## tetragonal ordered Mg0.125Hg0.5Cd0.375 (space group I4/mmm), start: r²SCAN
G0W0 from r2SCAN results
τe at 2 eV (G₀W₀): 13.2 fs
single-shot GW inelastic MFP of excited electrons at 2 eV: 17.3 nm
hot-hole lifetime at 2 eV (G0W0): 10.1 fs
G0W0 hole inelastic mean free path at 2 eV: 11.8 nm
single-shot GW inelastic MFP of excited electrons at 5 eV: 3.4 nm

## SrThAsP (space group F-43m)
r2SCAN+rVV10 results
calculated minimum direct energy gap: 0.60 eV

## tetragonal MgGa2SiAs4 (space group I-42m), carriers: electrons, per-atom: 0.1
r2SCAN meta-GGA results
r2SCAN superconducting transition temperature at a doping of 0.1 electrons per atom: 7.3 K
superconducting critical temperature Tc at an electron doping of 0.1 per atom (anisotropic theory, r2SCAN): 7.6 K
r2SCAN λep at 0.1 e⁻/atom doping: 1.05
logarithmic moment ω_log of the r2SCAN Eliashberg spectral function at a doping level of 0.1 e⁻/atom: 8.5 meV

## rhombohedral ScSi3Te6 (space group R3)
r2SCAN+D4 results
modulus of rigidity: 16 GPa
Young's modulus: 39 GPa

## tetragonal magnesium metaborate (space group I-4)
HSE06 hybrid DFT results
calculated VBM–CBM gap: 8.59 eV

## rhombohedral Ca3LaTa4C2N6 (space group R-3m)
r2SCAN meta-GGA results
formation enthalpy: -1.16 eV/atom

## (102) tetragonal AgCuHgSnTe4 surface (space group I-4)
r2SCAN+rVV10 results
surface formation energy: 0.42 J m-2

## BeB2CN4 (space group Pmn21)
r2SCAN meta-GGA results
bulk elastic modulus: 360 GPa

## monoclinic Rb3Ca2W2O8(AsO4) (space group C2/c)
r2SCAN meta-GGA results
magnetic moment: 0.00 μB/atom

## monoclinic BiSbSe4 (space group Cm)
r2SCAN+rVV10 results
magnetic moment: 0.00 μB/atom

## rhombohedral CdGa2SiN4 (space group R-3)
HSE06, on the structure from r2SCAN results
high-frequency dielectric constant (HSE06): 3.66

## monoclinic KAsS2 (space group C2/c)
r2SCAN+rVV10 results
crystallographic density Dx: 2.69 g/cm^3
ΔE vs. competing phases: 36 meV per atom
cohesive energy (E_coh): 3.28 eV/atom

## NaSn6As7 (space group R-3)
r2SCAN meta-GGA results
bulk elastic modulus: 63 GPa

## (111) cubic VRhGe surface (space group F-43m)
r2SCAN+rVV10 results
remark: may be polar
surface formation energy: 2.30 J m-2

## rhombohedral Pb3W2O9 (space group R-3m)
r2SCAN meta-GGA results
electronic contribution to the dielectric constant from r2SCAN: 6.56

## orthorhombic ordered Cd0.75Zn0.25S (space group Pmn21)
G0W0 from r2SCAN (with r2SCAN's spin-orbit coupling added) results
calculated smallest direct gap from G0W0 with spin-orbit coupling: 2.69 eV
calculated Eg,dir − Eg (G0W0+SOC): 0.00 eV